We ran WC on RbKGeF6 (space group P3m1) (remark: doubtful: it includes the strain energy of another functional's geometry) and found that its energy of mixing from K2GeF6 and Rb2GeF6 in the P-3m1 structure is 2.591 meV/atom.